Calculated properties

r²SCAN+rVV10 predicts that (NH4)4(HTeOF3)(HTeSO5F3)(SO4) [P1, triclinic] has a C24 of -2.6 GPa, a C25 of -1.6 GPa, a C26 of 1.3 GPa, a C34 of -0.4 GPa, a C35 of -2.4 GPa and a C36 of 0.3 GPa.
r²SCAN+rVV10 predicts that Sc(NH3)2Cl3 [P-1, triclinic] has an average electron effective mass of 5.30 m_e.
r2SCAN meta-GGA predicts that Mn2PtCu [I-4m2] has a shortest Mn–Cu distance of 2.65 Å and a shortest Mn–Pt distance of 2.65 Å.
r²SCAN with spin–orbit coupling gives KPb [I4_1/acd, tetragonal] a valence-band spin-splitting energy of 0.00 meV, a linear-in-k valence-band spin-splitting parameter of 0.00 eV Å, a conduction-band spin splitting of 0.00 meV and a SOC-induced spin-splitting parameter α (conduction band) of 0.00 eV Å.
r2SCAN meta-GGA gives La3Al5S12 [Ia-3d, cubic] an E_hull of 0.0 meV per atom, an E_coh of 5.02 eV atom⁻¹ and a density of 3.55 g/cc.
r²SCAN+rVV10 gives Ba4As2Te [I4_1/amd, tetragonal] a bulk modulus K of 23 GPa.
r2SCAN meta-GGA gives BaMgZn2Al [I-4m2, tetragonal] (remark: metallic, and in good metals electrons carry most of the heat) a ratio of bulk to shear moduli (K/G) of 1.67, a longitudinal wave speed c_L of 4.22 km/s, a transverse elastic wave velocity v_t of 2.44 km/s, an average sound velocity of 2.71 km/s, a Debye characteristic temperature of 280 K and a κ_min of 0.61 W/(m K).
r²SCAN+rVV10 shifted to the HSE06 gap predicts that KPdPaTe3 [Cmcm, orthorhombic] has a calculated excess of the optical onset over the energy gap of 0.40 eV, a direct absorption onset at α = 10 μm⁻¹ of 1.77 eV, an α at 589 nm (direct transitions only) of 30 per μm and an ideal solar cell efficiency for a 0.5 μm thick absorber with direct absorption only of 22.2 %.
r²SCAN+U+rVV10 predicts that SrNi2Te3O8Cl2 [P2_1/c, monoclinic] has a valence band DOS mass of 5.8 m_e, a VB effective density of states at 300 K of 3.5e+20 per cm³ and an energy separation to the next valence band of the same spin of 0.00 eV.
HSE06 hybrid DFT gives NaGaCr2O8 [C2/m] a calculated smallest direct gap of 3.68 eV and a calculated band gap with SOC of 3.61 eV.
r2SCAN meta-GGA gives TbGa2 [P6/mmm, hexagonal] a ρλ figure of merit along the worst transport axis of 18.2 ×10⁻¹⁶ Ω m².
r2SCAN meta-GGA predicts that Y6CoRh5 [Cmmm, orthorhombic] has a relative change in magnetic moment per unit volumetric strain, (dM/M)/(dV/V) of 1.99 and a bulk modulus under hydrostatic loading of 108 GPa.
r2SCAN meta-GGA gives 119Sn Mössbauer spectroscopy of SrSnO3 [P2_1/c, monoclinic] a δ(Sn) relative to CaSnO3 or SnO2 of 0.25 mm/s, a quadrupole splitting (QS) at the Sn site of 1.28 mm/s, an EFG tensor eigenvalue V_zz for Sn of -14.4 ×10²¹ V/m² and an EFG asymmetry parameter η at the Sn site of 0.66.
r2SCAN meta-GGA gives Sr2Ir4Ga3Ge [P-4m2, tetragonal] a 450 nm reflectance of 56 %, a 550 nm reflectance of 59 %, a 633 nm reflectance of 59 % and a 650 nm reflectance of 58 %.
r2SCAN meta-GGA predicts that PbTeF6 [P2_1/c, monoclinic] has an E_hull of 0.0 meV per atom, an E_coh of 3.69 eV atom⁻¹, a density of 6.08 g/cc and a formation enthalpy with spin-orbit coupling of -2.334 eV atom⁻¹. Measurements on PbTeF6 (phase not stated) find a density of 6.04 g/cm³ (powder, monoclinic, calculated from lattice parameters).
r2SCAN meta-GGA gives Li4AlRhO6 [C2, monoclinic] a magnetization M of 0.2 μ_B/atom.
r²SCAN+rVV10 predicts that BaPdH2Cl8 [P-1, triclinic] has an EFG tensor eigenvalue V_zz for Ba of -7.77 ×10²¹ V/m², an EFG asymmetry parameter η at the Ba site of 0.44, an absolute value of eQV_zz/h at the barium nucleus of 44.3 MHz, a highest pure quadrupole resonance frequency of barium of 22.9 MHz, an EFG tensor eigenvalue V_zz for H of 1.72 ×10²¹ V/m² and an EFG asymmetry parameter η at the H site of 0.03.
r²SCAN+U gives VSb3(PO4)6 [P1, triclinic] a calculated derivative of the smallest direct gap with respect to ln V of -4.57 eV, a relative change in magnetic moment per unit volumetric strain, (dM/M)/(dV/V) of 0.00 and a bulk modulus under hydrostatic loading of 67.6 GPa.
r2SCAN meta-GGA predicts that TiNiPdZn [I-4m2] (remark: metallic, and in good metals electrons carry most of the heat) has a ratio of bulk to shear moduli (K/G) of 3.06, a longitudinal wave speed c_L of 5.40 km/s, a transverse elastic wave velocity v_t of 2.58 km/s, an average sound velocity of 2.90 km/s, a Debye characteristic temperature of 363 K and a κ_min of 1.0 W/(m K).
r2SCAN meta-GGA predicts that V6PtGe [Pm-3, cubic] has an absolute value of eQV_zz/h at the germanium nucleus of 2.38 MHz and a highest pure quadrupole resonance frequency of germanium of 0.397 MHz.
r2SCAN meta-GGA predicts that NaPdUS3 [Cmcm] has a 4d orbital population per Pd atom (occupied states) of 9.1, a Pd 4d-band center vs. VBM (occupied states) of -2.35 eV, a 6d orbital population per U atom (occupied states) of 2.7, a 5f orbital population per U atom (occupied states) of 2.8, a U 5f-band center vs. VBM (occupied states) of -1.04 eV and a 3p orbital population per S atom (occupied states) of 4.5.
r²SCAN+U predicts that Cs3PuCl7 [Cm] has a volume magnetization μ_0M of 0.11 T.
r2SCAN meta-GGA gives V2CrCo3 [Cmmm, orthorhombic] a shear elastic modulus of 91.0 GPa, a modulus of elasticity of 237 GPa, a Poisson ratio of 0.30, a density of 7.66 g/cc, a bulk modulus under hydrostatic loading of 199 GPa and a universal elastic anisotropy (A_U) of 1.0.
r²SCAN+rVV10 predicts that Ba2GaSbN [P21/m] has a N(E_F) of 0.39 per eV per atom.